When TiMoN2 in C2/m (-0.8% biaxial strain in the (100) plane) is calculated with PET-MAD-S 1.6 (machine-learned potential), the cell volume per atom is 9.8 Å^3/atom.